DFT results

Cu3Au-type Pt3Sn was studied in DFT-PBEsol, where its maximum phonon frequency at Γ (simulation cell) equals 181.3 cm-1, its VRH Poisson's ratio equals 0.367, its longitudinal wave velocity of the polycrystalline aggregate equals 4.204 km/s, its polycrystalline transverse sound velocity equals 1.927 km/s and its ΘD (elastic) equals 256.1 K. Within PBE0, SrMoO4 [P21/m] is found to have a maximum phonon frequency at Γ (simulation cell) of 955.8 cm-1. CaC2N2Se2 [C2/c] was studied in MACE-MPA-0+D3(BJ) (machine-learned potential), where its maximum phonon frequency at Γ (simulation cell) equals 2041 cm-1. Within r2SCAN+D3(BJ), orthorhombic AuBr2Cs2IRb2 [No. 65] is found to have a maximum phonon frequency at Γ (simulation cell) of 87.34 cm-1.